Simulation summary

HfNb₂Si₈V [Imm2, no. 44]
functional: GGA-PBE
remark: doubtful: it includes the strain energy of another functional's geometry
formation energy from the elements: -0.39 eV per atom

RbNaSe [F-43m]
functional: SevenNet-l3i5 (machine-learned potential)
formation energy from the elements: -0.98 eV per atom

GeNi₂Si [P2₁, no. 4]
functional: GGA-PBE
formation energy from the elements: -0.21 eV per atom

cubic perovskite cesium cadmium fluoride
functional: DFT-LDA
formation energy from the elements: -2.65 eV per atom

W2SSe3 [P-3m1]
functional: r²SCAN+D3(BJ)
formation energy from the elements: -0.70 eV per atom

CGaLi [P6₃/mmc, no. 194]
functional: GGA-PBE
formation energy from the elements: 0.22 eV per atom

CdF₆Li₂Zn [R3, no. 146]
functional: vdW-DF2
formation energy from the elements: -3.02 eV per atom

Mg₃O₇Zn₄ [Cm, no. 8], Cm order with 43% unlike pairs
functional: LAK
remark: doubtful: it includes the strain energy of another functional's geometry
formation energy from the elements: -2.27 eV per atom

Ni2Ga3 [P-3m1]
functional: GGA-PBE
formation energy from the elements: -0.41 eV per atom

C₃Nb₂Ta [P3̄m1, no. 164]
functional: GGA-PBE
formation energy from the elements: -0.65 eV per atom

O₄SnTe [Cmmm, no. 65]
functional: DFT-LDA
formation energy from the elements: -1.58 eV per atom

Al₂As₇Sc₅ [C2/m, no. 12]
functional: GGA-PBE
formation energy from the elements: -1.01 eV per atom

Cu₂MnSnS₄ (copper manganese tin sulfide) [Fmm2, no. 42]
functional: WC
formation energy from the elements: -0.41 eV per atom

MoSe₄Te₄Zr₃ [P3m1, no. 156]
functional: GGA-PBE
remark: doubtful: it includes the strain energy of another functional's geometry
formation energy from the elements: -0.81 eV per atom

Cd₂RhV [Fm3̄m, no. 225]
functional: r²SCAN
remark: doubtful: it includes the strain energy of another functional's geometry
formation energy from the elements: 0.28 eV per atom

CCu₄O₆Si [C2, no. 5]
functional: LAK
remark: doubtful: it includes the strain energy of another functional's geometry
formation energy from the elements: -1.29 eV per atom

Ga₆SSe₃Te₂ [Cm, no. 8]
functional: r²SCAN+rVV10
remark: doubtful: it includes the strain energy of another functional's geometry
formation energy from the elements: -0.58 eV per atom

NbCo2Ti [P4/mmm]
functional: PET-OMat-S (machine-learned potential)
formation energy from the elements: -0.26 eV per atom

BaSrHfTiO6 [Pmmm]
functional: TPSS
remark: doubtful: it includes the strain energy of another functional's geometry
formation energy from the elements: -3.31 eV per atom

LuIn2GaO6 [R3]
functional: vdW-DF2
remark: doubtful: it includes the strain energy of another functional's geometry
formation energy from the elements: -2.31 eV per atom

CoPb3S4 [Cmmm]
functional: SevenNet-0 (machine-learned potential)
remark: not the ground state
formation energy from the elements: -0.28 eV per atom

KO₆Ru₂Sc [P4/mmm, no. 123]
functional: r²SCAN
remark: doubtful: it includes the strain energy of another functional's geometry
formation energy from the elements: -1.69 eV per atom

O₅STi [Pnma, no. 62]
functional: DFT-LDA
remark: doubtful: it includes the strain energy of another functional's geometry
formation energy from the elements: -2.43 eV per atom
lab value: O5STi (phase not stated): formation enthalpy = -1637 kJ/mol (298 K)

AlInN₃Y [P4mm, no. 99]
functional: PET-OMat-S (machine-learned potential)
formation energy from the elements: -0.71 eV per atom